Simulation summary

| Formula | System | Functional | Remark | Principal ³¹P hyperfine value (smallest in size) [MHz] | Principal ³¹P hyperfine value (middle in size) [MHz] | Principal ³¹P hyperfine value (largest in size) [MHz] |
|---|---|---|---|---|---|---|
| zinc-blende GaP | Cr dopant on a Ga site (Cr_{Ga}), charge -2, spin 5/2, about Td symmetry, nucleus: P with 4 Ga at 2.35 to 2.36 Å, 9.74 Å from the atom with the most spin, mean of 12 alike | HSE | the isotropic part lacks core polarization | 1.44 | 1.48 | 1.72 |